Calculated properties

Formula  System  Method  Remark  Result
Cu on Si's site near the interface of pseudomorphic Si0.75Ge0.25 on Si(001)  2.0 Å into the Si0.75Ge0.25 from interface 1, at a site bonded to 4 Si  HSE06  one site in one model; one charge is only metastable  vertical level above valence band of Si0.75Ge0.25 (charge +1 to 0) 0.04 eV; relaxation energy after the vertical transition (charge +1 to 0) 0.10 eV; mass-weighted displacement ΔQ between the charge states (+1/0) 1.7 amu^½ Å
Si vacancy near the SiO2/relaxed Si0.75Ge0.25(001) interface  7.9 Å into the Si0.75Ge0.25 from interface 1, at a site bonded to 1 Ge + 3 Si  HSE06  one site in one model; the defect moves or rebonds away from this site; this method missed its lab check; includes rebonding  vertical level above valence band of Si0.75Ge0.25 (charge -1 to -2) 1.03 eV; relaxation energy after the vertical transition (charge -1 to -2) 0.31 eV; vertical level above valence band of Si0.75Ge0.25 (charge -2 to -1) 0.50 eV; relaxation energy after the vertical transition (charge -2 to -1) 0.21 eV; mass-weighted displacement ΔQ between the charge states (-1/-2) 3.9 amu^½ Å